First-principles data

Ge13C (I-4m2, no. 119)
functional: PET-OMat-S (machine-learned potential)
atomic volume: 22.0 Å3/atom

BiTeF (P63mc, no. 186)
functional: GGA-PBEsol
atomic volume: 26.7 Å3/atom